DFT results

We ran transition-state theory on PBEsol on a single indium adatom at the B-type step edge, with its triangular microfacet, on hafnium (0001) (remark: the same calculation in r2SCAN+rVV10 missed its lab check on barriers) and found that its rate per path of hopping along the step's foot (25 °C) is 1.8e+07 s⁻¹, its rate per path of hopping along the step's foot (100 °C) is 1.8e+08 s⁻¹, its rate per path of hopping along the step's foot (250 °C) is 2.4e+09 s⁻¹ and its rate per path of hopping along the step's foot (400 °C) is 1e+10 s⁻¹.
When a surface Cu atom (bonded to 9 Cu, and to Al of the adsorbate; level with the adsorbate-free surface's top heavy atom; one of 3 alike) beside intact adsorbed AlMe on bare Cu(111) (coverage 1.14 per nm²) is calculated with r²SCAN+rVV10, the shortest bond length Cu-Cu is 2.48 Å, the longest bond length Cu-Cu is 2.56 Å and the bond length Cu-Al (to the adsorbate) is 2.40 Å.
We ran ωB97M-V/SMD//B3LYP-D4 on Ge-O bond breaking by HF(aq) in GeO modeled as a Ge(OH)-OGeOH cluster (explicit solvation by 3 further H2O, 1 mol dm⁻³ etchant, by an associative mechanism) (remark: this method missed its lab check; no saddle was found, so a constrained structure stands in for it) and found that its electronic energy of the first transition state relative to the separated reactants (Ge-F forms and 2 H transfers) is -30.1 kJ/mol and its electronic energy of the fourth transition state relative to the separated reactants (Ge-O forms and Ge-O breaks) is -63.9 kJ/mol.
We ran HISS on O_i near the SiO2/4H-SiC(11-20) interface (0.4 Å into the amorphous SiO2 from interface 2, bonded to 1 C + 2 Si at charge 0, bonded to 2 Si at charge -2, Fermi level at the VBM of 4H-SiC, against O2 molecules) (remark: one site in one model; its rebonding leaves an atom further out short of a bond; its depth differs with its charge; not checked against measurements) and found that its formation energy (charge -1) is 2.65 eV.
We ran r2SCAN on Y migration by the vacancy mechanism in MoSi2 [I4/mmm] (on Mo's site, paired with a vacancy of Mo) and found that its Bader charge of Y (in the lowest state) is 1.36 e, its magnetic moment of Y (in the lowest state) is 0 μB, its relaxation volume (in the lowest state) is 11.4 Å³, its shortest Y-Si distance (in the lowest state) is 2.71 Å and its shortest Y-Mo distance (in the lowest state) is 3.11 Å.
We ran rev-vdW-DF2//r²SCAN+rVV10 on the etch reaction MnCl2(s) + 2 CNCH3(g) → MnCl2(CNCH3)2(g) of bulk crystalline MnCl2 [R-3m] (remark: only r2SCAN+rVV10 has a lab check's verdict) and found that its overall reaction energy per atom removed is 0.08 eV.
We ran ωB97M-V//ωB97X-D3(BJ) on the gas-phase dissociation Pt(CO)3(PMe3)⁺ → Pt(CO)2(PMe3) + CO⁺ (remark: not checked against measurements) and found that its dissociation energy at 0 K is 7.84 eV.
When vacancy-mediated migration of Ag in cubic TiRu [Pm-3m] (at a Ti lattice site with a paired Ti vacancy, rich limits bounded by the pure elements or by spontaneously forming vacancies, no competing compounds included) is calculated with optB86b-vdW on r²SCAN geometries (remark: the same calculation in r2SCAN missed its lab check; may not be converged with the cell's size; an upper bound; diffusion in real samples may be far faster), the activation energy of diffusion with equilibrium vacancies (Ru-rich) is 4.89 eV and the activation energy of diffusion with equilibrium vacancies (Ti-rich) is 6.42 eV.